Simulation summary

Compound	Case	Functional	Mean bond length from Fe to the ligand's O on N [Å]	Average Fe–O distance to the coordinated water molecules [Å]	Number of solute–H···OH₂ hydrogen bonds to the outer waters	Number of hydrogen bonds accepted from outer-sphere water molecules
[Fe(NH₂OH)₂(H₂O)₄]2+ in water	octahedral, quintet, ligand bound by 2 O on N, protonated at amine N ×2; ligand, in any protonation state: hydroxylamine	B3LYP-D4/C-PCM with 12 explicit outer waters	2.122	2.192	11	5